Computed values

Within MACE-MPA-0 (machine-learned potential), a (100) slab of ordered Zr0.5Ti0.5O2 (space group P2_1) (9.7 Å film) is found to have a surface energy γ of 1.00 J m-2. A (11-20) slab of BiAl3AsSb (space group P3m1) (8.6 Å film) was studied in DFT (LDA), where its CBM depth below vacuum equals 4.26 eV. AgCu2Sn (space group Ama2) was studied in PET-OMat-S (machine-learned potential), where its polycrystalline shear modulus in the Voigt-Reuss-Hill approximation equals 13.24 GPa and its Hill-averaged Young's modulus equals 37.89 GPa. Within DFT (PBE), a neutral N interstitial in Sc2GaAlN4 (space group P3m1) (32-atom cell) is found to have a net spin magnetization integrated over the cell of 1 μ_B and a highest spin magnetic moment among all atomic sites of 0.393 μ_B. Within DFT (r2SCAN), IrO2 (iridium dioxide) (space group P4_2/mnm) is found to have a density of states N(E) averaged over approximately E_F ± 0.4 eV of 0.476 states/eV per atom. Within DFT (PBEsol), a (11-20) slab of MoWNb (space group P3m1) (6.7 Å film) is found to have a vacuum work function of 4.72 eV. Within DFT (PBE), a substitutional Li impurity at the Mg site in ordered Mg2Si0.5Ge0.5 (space group P4/mmm) (1 in 16) (remark: doubtful: the moment doesn't fit the electron count, so bands are partly filled on this k-mesh) is found to have a net spin magnetization integrated over the cell of 0.750 μ_B and a highest spin magnetic moment among all atomic sites of 0.051 μ_B. Within DFT (r2SCAN), C49 hafnium disilicide (space group Cmcm) is found to have a density of states N(E) averaged over approximately E_F ± 0.2 eV of 0.216 states/eV per atom. A freestanding sheet of HfSe2 (hafnium diselenide) was studied in HSE06@PBE, where its ionisation energy equals 6.80 eV. Li2Ag5 (space group C2/m) was studied in DFT (PBE), where its closest atom–atom distance equals 2.753 angstrom. AlInGa2S6 (space group R3) was studied in DFT (LDA), where its theoretical max. energy gap near E_F equals 1.053 eV and its theoretical gap between the highest occupied and lowest unoccupied levels equals 1.053 eV. As measured, SiO2 (amorphous) has a mean surface energy of 0.259 J/m² (296 K, heat of solution). A (110) slab of β-cristobalite silicon dioxide (space group I-42d) (7.1 Å film) was studied in PET-OMAD-S (machine-learned potential), where its surface energy γ equals 2.00 J m-2.